Simulation summary

r2SCAN+rVV10 predicts that a 5-layer stack of MoS2 in AbA BcB CaC BcB AbA stacking (stacking sequence read from the bottom up, capital letters denote anions) (remark: not checked against measurements) has a ⟨φ⟩_5 − ⟨φ⟩_4 (layer averages of the electrostatic potential at the atoms, numbered from the lowest layer) of 46.9 mV and an upward e⁻ transfer (layer 4 → layer 5) of -1.68 ×10¹² cm⁻².